Task: estimate the binary-encounter-Bethe (BEB) theory on G0W0 levels//ωB97X-D3(BJ) result for gaseous HNEtMe (name: ethylmethylamine) (remark: not checked against measurements).
Answer: electron-impact total ionization cross section (TICS) at 10 eV 0.134 Å², electron-impact total ionization cross section (TICS) at 12 eV 0.417 Å², electron-impact total ionization cross section (TICS) at 15 eV 1.38 Å², electron-impact total ionization cross section (TICS) at 20 eV 3.93 Å², electron-impact total ionization cross section (TICS) at 30 eV 7.82 Å² and electron-impact total ionization cross section (TICS) at 50 eV 11.0 Å²

Task: estimate the harmonic transition-state theory on optB88-vdW//rev-vdW-DF2 result for H loss from adsorbed Mo(NH$_{3}$)Cl$_{5}$ to give Mo(NH$_{2}$)Cl$_{5}$* and H* on β-Mo$_{2}$N(001) with Mo/N termination (remark: the same calculation in rev-vdW-DF2 missed its lab check on barriers; the path may rise further; only an estimate, as no saddle converged).
Answer: base-10 logarithm of the forward reaction rate constant in s⁻¹ at 200 °C 4.8, base-10 logarithm of the forward reaction rate constant in s⁻¹ at 300 °C 6.1, base-10 logarithm of the forward reaction rate constant in s⁻¹ at 400 °C 7.1 and log10(k$_{rev}$/s⁻¹) at 300 °C, per site at unit coverages 7.3

Task: estimate the RPBE on rescaled r2SCAN geometries result for a self-supporting film (orientation (110), thickness 2.95 nm) of AlTi [P4/mmm] (21 atomic layers thick, Al-terminated on both sides, indices refer to the four-atom unit cell) (remark: this method missed its lab check on elements' work functions).
Answer: Φ 4.06 eV

Q: What does DFT (r2SCAN) give for Y migration by the vacancy mechanism in Nb [Im-3m] (on Nb's site, paired with a vacancy of Nb) (remark: this method missed its lab check on differences between solutes)?
A: The Q with thermal equilibrium vacancies is 2.74 eV and the activation energy of diffusion at a fixed vacancy concentration is -0.05 eV.

Task: estimate the ωB97M(2) with measured sublimation enthalpies result for the reaction Ni(iPr-dad)2(g) + 9 HCHO(g) → Ni(s) + 7 CH3CCH(g) + 4 HCN(g) + 9 H2O(g) (iPr-dad: 1,4-diisopropyl-1,4-diazabutadiene) (remark: the same calculation in ωB97M-V missed its lab check).
Answer: ΔH$_{r}$ at 298 K 7.13 eV

Q: What does r2SCAN+rVV10 + spin-orbit coupling give for Si-for-Se substitution in a freestanding 1T-phase HfSe$_{2}$ monolayer (remark: depends on the cell's size; such values missed their lab check)?
A: The E(−/0) - E$_{VBM}$ is 0.48 eV, the E$_{CBM}$ - E(−/0) is 0.31 eV and the vacuum-aligned ε(0/-1) is -5.24 eV.

Task: estimate the result of a mean-field microkinetic model on RPBE//rev-vdW-DF2 (worse than guessing on published processes) for ruthenium thermal ALD on the Ru(0001) surface by alternating Ru(Me-amd)2(CO)$_{2}$ and H$_{2}$ pulses (doses: 10 Pa for 2 s then 100 Pa for 10 s, with 5 s purges, Me-amd: N,N'-dimethylacetamidinate) (remark: this model missed its lab check; the precursor already loosens a ligand as it lands; the model has no sink for the precursor's carbon, so any that stays limits growth; no growth of Ru; that may be false, as this functional puts deposition too far uphill).
Answer: net GPC (Ru, 100 °C) 0.00 atoms/nm², net GPC (Ru, 300 °C) 0.00 atoms/nm² and net GPC (Ru, 400 °C) 0.00 atoms/nm²

Q: What does hybrid DFT (HSE06) give for a vanadium interstitial in zircon-type HfO$_{4}$Si (at the energy minimum of the migration path) (remark: the supercell may bias an open shell's anisotropy; not checked against measurements)?
A: The algebraically smallest eigenvalue of P$_{ij}$, the elastic dipole tensor, in the +2 charge state with E$_{F}$ at the valence-band edge (positive if the crystal expands) is 8.5 eV, the median eigenvalue of P$_{ij}$ for q = +2 and E$_{F}$ = E$_{v}$ (positive = lattice expansion) is 11.0 eV and the largest principal elastic dipole component, q = +2, Fermi level referenced to and set at the VBM (positive sign for lattice dilation) is 21.1 eV.

Task: estimate the rev-vdW-DF2 result for the reaction SiCH3* → CH3* + Si* on Si-terminated TaSi2(10-12) precovered with 11.8 Si per nm² (slab cell with a surface area of 1.53 nm²) (remark: this method missed its lab check on clean surfaces' barriers; the surface itself rearranges; the barrier may be too high, as the path starts above the reactants' lowest state).
Answer: reaction barrier measured from the adsorbed reactant 1.81 eV and reverse activation barrier from the separately adsorbed products 2.20 eV

Task: estimate the hybrid DFT (HSE06) result for Pd on Al's site in GaAl7N8 [Cm] (an ordered alloy, on the 2a site with 4 N neighbours at a mean 1.90 Å).
Answer: q$_{min}$ (lowest stable charge state) -3 e

Task: estimate the r2SCAN ΔSCF on r2SCAN+rVV10 geometries result for a surface Hf atom (bonded to 5 O and F, and to Cl of the adsorbate; 3.4 Å below the adsorbate-free surface's top heavy atom) beside intact adsorbed AlCl3 on amorphous HfO$_{2}$ surface with F at an areal density of 6.7 atoms/nm² (θ = 0.84 nm⁻²) (remark: its lab check passed, but had no case like this; one small patch, and a learned potential made the glass; the surface is metastable, as it has a lower form; less sure for a transition metal in a compound).
Answer: hafnium 4f7/2 core-electron binding energy shift (ΔCEBE) from the same level in the substrate 0.61 eV, initial-state contribution to the Hf 4f7/2 core-level shift relative to the substrate peak 0.59 eV and final-state contribution to the Hf 4f7/2 core-level shift relative to the substrate peak 0.02 eV

Q: What does DFT (PBEsol) give for the band of the Si-N stretch of NH2 bonded to Si (3 modes per cell) at the reacting site after the step N-H* + MoO2Cl2 → N-MoO2Cl* + HCl on 2×1-reconstructed (100) face of silicon with each row consisting of identically oriented NH$_{2}$–Si–Si–H dimers (1.2 nm² per periodic cell) (remark: not checked against measurements; the product may have lower forms)?
A: The infrared intensity per cell for polarization perpendicular to the surface is 6.7 km/mol.